Computed values

formula & space group & theory & result \\
\hline
Ca$_{3}$Pt$_{5}$Zn$_{6}$ & Pmmn & r²SCAN & volume 18 Å^3/atom \\
YMg$_{5}$Pt & Cmcm & r²SCAN & imaginary dielectric function ε$_{2}$ (interband only) at 3 eV 6.6; imaginary dielectric function ε$_{2}$ (interband only) at 5 eV 3.3 \\
C$_{24}$H$_{24}$Cl$_{2}$N$_{8}$O$_{4}$Pt & P$\bar{1}$ & r2SCAN+rVV10 & binding energy per atom relative to free atoms (SOC included) 4.98 eV per atom \\
Sr3Ge2O7 & I4/mmm & r²SCAN & average Bader volume of Sr 15.4 Å3; average Bader volume of Ge 6.0 Å3; average Bader volume of O 12.5 Å3 \\
V6WSi & Pm-3 & r²SCAN & bulk modulus B$_{0}$ 210 GPa \\
Sc$_{3}$AgAl$_{3}$Si$_{2}$ & P$\bar{6}$2m & r²SCAN & volume 17 Å^3/atom \\
CsRb$_{4}$I$_{5}$ & R$\bar{3}$m & r2SCAN+rVV10 & volume 50 Å^3/atom \\
Ti$_{5}$Co$_{3}$ & P4/mmm & r²SCAN & bulk modulus B$_{0}$ 143 GPa \\
Na3Mn2TaSe6 & C2/m & r²SCAN & E$_{hull}$ 22 meV/atom; cohesive energy E$_{c}$ 3.82 eV per atom; mass density 5.19 g/cm3; spin-orbit-corrected formation energy per atom -1.084 eV per atom \\
C$_{10}$H$_{9}$Cl$_{2}$N$_{3}$O$_{5}$ & P$\bar{1}$ & HSE06 & calculated energy gap 2.0 eV \\
ZrGe$_{2}$ (zirconium digermanide) & Fddd & r²SCAN & real permittivity ε′ at 633 nm 2.7; imaginary part of the dielectric function at 633 nm 24 \\
K$_{3}$CuF$_{6}$ (potassium hexafluorocuprate(III)) & P$\bar{1}$ & r²SCAN & EFG V$_{zz}$ (Cu) 0.11 ×10²¹ V/m²; η of the EFG at Cu 0.93; magnitude of e²qQ/h at the Cu site 0.583 MHz; highest ν$_{NQR}$(Cu) 0.331 MHz \\
Ag$_{5}$AuSe$_{4}$ & C2/m & r²SCAN & wavelength of the dip in R(λ) 520 nm; reflectivity at the bottom of the spectral dip 28 % \\
MgPt6Bi & P4/mmm & r²SCAN & imaginary dielectric function ε$_{2}$ (interband only) at 3 eV 21; imaginary dielectric function ε$_{2}$ (interband only) at 5 eV 6.6 \\
Ti$_{4}$AuGeN$_{2}$ & P$\bar{6}$m2 & r²SCAN & 11 component of the elastic stiffness tensor in Voigt notation 285 GPa; 12 component of the elastic stiffness tensor in Voigt notation 126 GPa; 13 component of the elastic stiffness tensor in Voigt notation 134 GPa; 33 component of the elastic stiffness tensor in Voigt notation 329 GPa; 44 component of the elastic stiffness tensor in Voigt notation 97.9 GPa \\
GaAl$_{5}$ & P$\bar{3}$m1 & r²SCAN & shear elastic modulus 29.5 GPa; Young's modulus of elasticity 79.4 GPa; Poisson's ratio σ 0.35; mass density 3.52 g/cm3; bulk modulus under hydrostatic loading 86.2 GPa; universal anisotropy index A^U 0.07 \\
Y$_{6}$Sb$_{2}$Te$_{3}$Se & C2/m & r2SCAN+rVV10 & real permittivity ε′ at 633 nm 3.1; imaginary part of the dielectric function at 633 nm 4.3 \\
Mg2InGa2 & P4/mbm & r²SCAN & Ga–Ga nearest-neighbor distance 2.62 Å; minimum Mg–Ga interatomic distance 2.78 Å; In–In nearest-neighbor distance 3.18 Å \\
K$_{2}$B$_{2}$S$_{7}$ & C2/c & r²SCAN & K/G 1.92; longitudinal speed of sound 4.03 km/s; shear wave velocity 2.23 km/s; mean acoustic wave velocity 2.49 km/s; T$_{Debye}$ 260 K; amorphous limit of the lattice thermal conductivity 0.58 W m⁻¹ K⁻¹ \\
NaLiRhO$_{3}$ & C2/m & r²SCAN & Rh 4d electron count per atom (filled states) 7.0; occupied Rh 4d band center relative to the Fermi level -3.38 eV; O 2p electron count per atom (filled states) 5.0; occupied O 2p band center relative to the Fermi level -3.71 eV \\
Zr$_{2}$Ru$_{12}$Si$_{7}$ & P$\bar{6}$ & r²SCAN & formation energy -0.6 eV per atom \\
Ba2Fe3HP6O22 & P-1 & r2SCAN+U & P 3p electron count per atom (filled states) 1.1; occupied P 3p band centre relative to the VBM -5.18 eV; O 2p electron count per atom (filled states) 5.1; occupied O 2p band centre relative to the VBM -2.87 eV \\
Ca$_{2}$VO$_{3}$ & Immm & r2SCAN+U & 44 component of the elastic stiffness tensor in Voigt notation 73.4 GPa; 55 component of the elastic stiffness tensor in Voigt notation 115 GPa; 66 component of the elastic stiffness tensor in Voigt notation 76.2 GPa \\
Sr$_{2}$CuRhO$_{5}$ & Cmc2$_{1}$ & r²SCAN & net magnetization 0.0 μ_B/atom \\